Calculated properties

## HfNb2C3 (space group P-3m1, trigonal)
r2SCAN results
density: 9.52 g/cm³
energy above competing phases: -3 meV/atom
cohesive energy: 7.81 eV/atom
states at Fermi level: 0.25 per eV per atom

## YMg2Be3Si3 (space group P-6m2, hexagonal)
r2SCAN results
density: 2.85 g/cm³
cohesive energy: 3.88 eV/atom
states at Fermi level: 0.21 per eV per atom

## Mn5P2Te2 (space group P-3m1, trigonal)
r2SCAN results
density: 5.55 g/cm³
cohesive energy: 3.59 eV/atom
states at Fermi level: 0.034 per eV per atom

## elpasolite K2NaScF6
r2SCAN+rVV10 results
density: 2.93 g/cm³
energy above competing phases: -27 meV/atom
cohesive energy: 4.86 eV/atom

## Sr2LuNbO6 (space group P2_1/c, monoclinic)
r2SCAN results
density: 6.50 g/cm³
energy above competing phases: -47 meV/atom
cohesive energy: 6.54 eV/atom

## Mn2CrVTe4 (space group C2/c)
r2SCAN results
density: 6.27 g/cm³
cohesive energy: 3.47 eV/atom
states at Fermi level: 0.13 per eV per atom

## Pb2HgCrO6 (space group P-1, triclinic), no spin
r2SCAN results
density: 7.35 g/cm³
cohesive energy: 4.09 eV/atom

## wolframite-type InTaO4
r2SCAN+rVV10 results
density: 8.30 g/cm³
energy above competing phases: -62 meV/atom
cohesive energy: 6.41 eV/atom

## Zr2TiVO8 (space group I-42m, tetragonal)
r2SCAN results
density: 5.41 g/cm³
energy above competing phases: 116 meV/atom
cohesive energy: 6.86 eV/atom

## CsCu2F6 (space group I4_1/amd, tetragonal)
PBE results
density: 4.42 g/cm³
energy above competing phases: -40 meV/atom
cohesive energy: 3.48 eV/atom
states at Fermi level: 0.37 per eV per atom

## Rh3Sb2S2 (space group I2_13, cubic)
r2SCAN results
density: 7.80 g/cm³
energy above competing phases: 168 meV/atom
cohesive energy: 4.34 eV/atom
states at Fermi level: 0.33 per eV per atom

## Ta3As2Te2 (space group R-3m, rhombohedral)
r2SCAN results
density: 10.25 g/cm³
energy above competing phases: 33 meV/atom
cohesive energy: 5.39 eV/atom
states at Fermi level: 0.42 per eV per atom

## wurtzite GaAs (space group P63mc)
r2SCAN results
density: 5.28 g/cm³
energy above competing phases: 12 meV/atom
measured: GaAs (zincblende, F-43m): density 5.317 g/cm³ (300 K)

## Ag2HgSiTe4 (space group I-42m, tetragonal)
r2SCAN+rVV10 results
density: 6.40 g/cm³
energy above competing phases: 15 meV/atom
cohesive energy: 2.84 eV/atom

## K3NiGe5 (space group R32, rhombohedral)
r2SCAN results
density: 3.72 g/cm³
energy above competing phases: 94 meV/atom
cohesive energy: 3.11 eV/atom
states at Fermi level: 0.32 per eV per atom

## RbVN2 (space group I-42d, tetragonal)
PBE results
density: 3.89 g/cm³
energy above competing phases: -129 meV/atom
cohesive energy: 4.93 eV/atom